Compound	Symmetry	Case	Functional	Remark	Result
HfZrO4	Pmmn	-1% biaxial strain in the (001) plane	vdW-DF-cx	-	theoretical smallest direct gap 4.217 eV
Pb2SiSe4	P21/c	-1.5% biaxial strain in the (001) plane	HSE06@PBE	-	theoretical band gap 1.9 eV
GaAlAsSb	I212121	-	r²SCAN	-	lattice constant a 5.920 Å; lattice constant b 5.924 Å; lattice constant c 11.79 Å; density 4.713 g/cm³; mean distance to the nearest neighbour 2.517 Å
Bi3SbSeTe5	Pm	-1.6% [100] uniaxial strain	optB88-vdW	-	theoretical smallest direct gap 0.281 eV
Tl3AsO3	R3m	-	r²SCAN	-	density 8.303 g/cm³; mean distance to the nearest neighbour 2.131 Å; lattice constant a 8.806 Å; lattice constant c 6.576 Å; mean distance from the O site to its first shell of neighbours 1.789 Å
MoPdSi (molybdenum palladium silicide)	F-43m	-	MACE-MPA-0 (machine-learned potential)	-	longitudinal speed of sound in a polycrystal 5.588 km/s; transverse speed of sound in a polycrystal 2.437 km/s; elastic Debye temperature 322.5 K
CdZrO2Br2	P4mm	at 1 GPa	r2SCAN+rVV10	doubtful	hole mass (harmonic mean over directions) 1.559 m_e
K4SrSe2F2	P4/mmm	+1.2% uniaxial strain along [001]	SevenNet-l3i5+D3(BJ) (machine-learned potential)	-	energy relative to the unstrained cell 0.209 meV/atom; uniaxial stress, positive in tension 0.147 GPa
NaCu3S2 (sodium copper sulfide)	C2/m	-	PET-MAD-S 1.6 (machine-learned potential)	-	lowest optical phonon at the zone centre (negative if imaginary) 22.11 cm⁻¹
LaSc2YO6 (lanthanum scandium yttrium oxide)	R32	-	MACE-MPA-0 (machine-learned potential)	without LO-TO splitting	top optical phonon 664 cm-1
karrooite (MgTi2O5)	Cmcm	(100) in-plane biaxial strain of +2%, no out-of-plane cell relaxation	r²SCAN	-	energy relative to the unstrained cell 9.620 meV/atom; mean in-plane stress, positive in tension 6.956 GPa
LaLuAl2O6 (lanthanum lutetium aluminum oxide)	P4/mmm	-	PBE0@PBE	-	theoretical band gap 5.6 eV